## Ni5CuAl2 in I4/mmm
DFT (r2SCAN) results
net magnetic moment μ: 0.09 μB/atom

## Br6 Cr1 Sc1 in P-31c
r2SCAN+U+rVV10 results
net magnetic moment μ: 0.00 μB/atom

## Cr3 Pd12 Zn1 in P4/mmm
DFT (r2SCAN) results
net magnetic moment μ: 0.00 μB/atom

## Fe1 Ga1 O5 Sr2 in Cmc21
r2SCAN+U results
net magnetic moment μ: 0.00 μB/atom

## U2RuGa8 in P4/mmm
DFT (r2SCAN) results
net magnetic moment μ: 0.00 μB/atom

## Sc3ZrTi in Amm2
DFT (r2SCAN) results
net magnetic moment μ: 0.03 μB/atom

## AcRh2O6 in P-31m
DFT (r2SCAN) results
net magnetic moment μ: 0.00 μB/atom

## Ti8PdSn2 in C2/m
DFT (r2SCAN) results
net magnetic moment μ: 0.00 μB/atom

## F6 Hg2 Re1 in P-31m
r2SCAN+rVV10 results
net magnetic moment μ: 0.00 μB/atom

## Cl6 Cs2 Mg1 Mn1 in Fm-3m
r2SCAN+U+rVV10 results
net magnetic moment μ: 0.00 μB/atom

## F6 Li2 Tc1 in P42/mnm
DFT (r2SCAN) results
net magnetic moment μ: 0.00 μB/atom

## Ag1 C1 Sc3 in Pm-3m
DFT (r2SCAN) results
net magnetic moment μ: 0.32 μB/atom

## CuAl2O4 in Cm
r2SCAN+U results
net magnetic moment μ: 0.04 μB/atom

## K3 Np1 S6 Zr2 in C2/m
DFT (r2SCAN) results
net magnetic moment μ: 0.00 μB/atom

## K2 O4 Tc1 in C2/m
DFT (r2SCAN) results
net magnetic moment μ: 0.00 μB/atom

## K2Cr2PuS6 in C2/m
DFT (r2SCAN) results
net magnetic moment μ: 0.91 μB/atom